First-principles data

Rb2LiCuCl4 [Fddd] by PBE → magnetic moment 0.00 Bohr magnetons per atom
K4CdBi2 [#166] by r²SCAN+rVV10 → volume 45.8 Å^3/atom
NaBaTa2O6 [Fm-3m] by r2SCAN → bulk elastic modulus 205 GPa
Pt2HfGa [#63] by r2SCAN → heat of formation -1.03 eV atom⁻¹
MnNi6Al [#225] by r2SCAN → heat of formation -0.30 eV atom⁻¹
YRe2 [#227] by r2SCAN → shear modulus of elasticity 52.7 GPa, Young's modulus 146 GPa
Rb3LaF6 [#146] by HSE06 → theoretical direct gap Eg^dir 7.98 eV
potassium lead sulfate [#166] by PBE → theoretical direct gap Eg^dir 4.58 eV